DFT results

Crystal; Space group; Case; Method; Remark; Result
Al4HfZrC5; R3m, #160; neutral Va_C center (site 1 of 5), 33-atom supercell; DFT (PBEsol); -; near-Fermi-level density of states (DOS, window half-width ≈ 0.4 eV) 0.149 states/eV per atom
TaMoSe4; P-6m2, #187; As_Se center (next to 3 Mo), 1 out of 16; rev-vdW-DF2; doubtful; near-Fermi-level density of states (DOS, window half-width ≈ 0.4 eV) 0.494 states/eV per atom
face-centered cubic Ru; -; -; r2SCAN meta-GGA; -; near-Fermi-level density of states (DOS, window half-width ≈ 0.4 eV) 1.007 states/eV per atom
ZrTiSe4; -; 2D sheet; WC; doubtful: the average over energy may be far from the value at the Fermi level itself, and can even change the other way; near-Fermi-level density of states (DOS, window half-width ≈ 0.4 eV) 0.199 states/eV per atom
Hf3ZrC2N2; Pmm2; -; r2SCAN meta-GGA; -; near-Fermi-level density of states (DOS, window half-width ≈ 0.4 eV) 0.188 states/eV per atom
Ta4Nb2C2N; P1; -; DFT (PBEsol); -; "near-Fermi-level density of states (DOS, window half-width ≈ 0.4 eV) 0.351 states/eV per atom; formation energy referenced to the Cm phases of Ta4Nb2N3 and Ta4Nb2C3 -14.62 meV per atom"
WC; Immm, #71; Cl_C center, doped at 1 in 16, biaxially strained by -1.5% in the (110) plane; r2SCAN meta-GGA; -; near-Fermi-level density of states (DOS, window half-width ≈ 0.4 eV) 0.493 states/eV per atom
TiMo7N8; P3m1, #156; neutral H_i center, 32-atom supercell; r2SCAN+D3(BJ)-ATM; -; near-Fermi-level density of states (DOS, window half-width ≈ 0.4 eV) 0.404 states/eV per atom
L12 TiNi3; -; -; DFT (PBEsol); doubtful; near-Fermi-level density of states (DOS, window half-width ≈ 0.4 eV) 0.275 states/eV per atom
Rb2IrF6; P-3m1; neutral F vacancy, 27-atom cell; DFT (PBE); doubtful; "near-Fermi-level density of states (DOS, window half-width ≈ 0.4 eV) 0.415 states/eV per atom; degree of spin polarisation around EF -61.58 %"
Ca2Cd6SiGe; P4mm, #99; -; revPBE+D3(BJ); -; near-Fermi-level density of states (DOS, window half-width ≈ 0.4 eV) 0.385 states/eV per atom
SnGe; P3m1; Bi substituting for Sn (next to 4 Sn), 1 in 12; DFT (PBEsol); -; near-Fermi-level density of states (DOS, window half-width ≈ 0.4 eV) 0.184 states/eV per atom